Calculated properties

rev-vdW-DF2//r2SCAN+rVV10 run on initially bare β-Si3N4(10-10), after adsorbing 6.0 Cl per nm², reaction 1/2 Cl2(g) → Cl(surface), 1.32 nm² cell (remark: not checked against measurements; a rebuilt layer, which a real surface needn't reach) finished: coverage-averaged reaction energy, 0 → this coverage = -2.13 eV, average reaction energy from 4.5 per nm² to this coverage = -1.07 eV